According to r²SCAN with HSE06 band edges, nitrogen replacing oxygen in triclinic Y4Hf3O12 in #2 (site 2i at 0.48 0.12 0.41) has a (2+/3+) level relative to the valence band maximum of 0.96 eV, a (2+/3+) level's depth below the conduction band minimum of 5.16 eV, an acceptor ionization energy (-/0) of 2.21 eV and a (-/0) level's depth below the conduction band minimum of 3.90 eV. According to r²SCAN with HSE06 band edges, magnesium replacing lithium in orthorhombic Li4CaB10O16(OH)4 in #30 (site 4c at 0.32 0.55 0.19) has a (-/+) level relative to the valence band maximum of 4.54 eV and a (-/+) level's depth below the conduction band minimum of 2.31 eV. At the DD-RSH-CAM level, a vacancy on the tungsten sublattice in triclinic SrWON2 in #1 (site 1a at 0.64 0.62 0.11) (remark: further charges may be stable) shows a (2-/2+) level relative to the valence band maximum of 1.47 eV and a (2-/2+) level's depth below the conduction band minimum of 0.05 eV. At the r²SCAN with HSE06 band edges level, a copper interstitial defect in aragonite (calcium carbonate) (remark: further charges may be stable) shows a (+/2+) level relative to the valence band maximum of 1.38 eV, a (+/2+) level's depth below the conduction band minimum of 4.83 eV, a (-/+) level relative to the valence band maximum of 5.29 eV and a (-/+) level's depth below the conduction band minimum of 0.92 eV.